Computed values

compound, symmetry, case, theory, remark, (0/-1) charge transition level above the VBM at -1.5% hydrostatic volume change [eV], (0/-1) charge transition level above the VBM at +1.5% hydrostatic volume change [eV], "Fermi level above EV at which the stable charge state changes between 0 and -1, with -2% biaxial strain in the (001) plane [eV]", "Fermi level above EV at which the stable charge state changes between 0 and -1, with +2% biaxial strain in the (001) plane [eV]", (0/-1) charge transition level above the VBM at -1% strain under uniaxial stress along [100] [eV], (0/-1) charge transition level above the VBM at +1% strain under uniaxial stress along [100] [eV]
monoclinic HfO2, P21/c, "Y-Sn pair (YHf–SnHf), global-minimum configuration found for each charge state", hybrid DFT (HSE06), the supercell may bias an open shell's anisotropy; not checked against measurements, 0.632, 0.672, 0.738, 0.627, 0.704, 0.586